First-principles data

Within PBEsol, hcp Cu is found to have a unit-cell parameter a of 2.507 Å, a length of lattice vector c of 4.137 Å, a ρ of 9.376 g/cm3, an average nearest-neighbor distance of 2.507 Å, a minimum distance from Cu to its nearest neighbors of 2.507 Å and a maximum distance from Cu to its first-shell neighbors of 2.524 Å. In the lab, Cu (Fm-3m) shows a density of 8960 kg/m³ (at STP).